First-principles data

HSE06 predicts that a Mn-for-Ga substitution paired with a S-for-N substitution (Mn_Ga–S_N) in wurtzite gallium mononitride (charge +1, spin 2, about Cs symmetry, nucleus: Ga with 4 N at 1.94 to 1.98 Å, 3.13 Å from the atom with the most spin, mean of 2 alike) (remark: the isotropic part lacks core polarization) has a ⁶⁹Ga isotropic hyperfine coupling of 10.7 MHz and a ⁶⁹Ga anisotropic hyperfine parameter b (A∥ = a + 2b) of 0.62 MHz.